First-principles data

* Sc5InN6 in #12: MACE-MPA-0 (machine-learned potential) E_f -1.59 eV/atom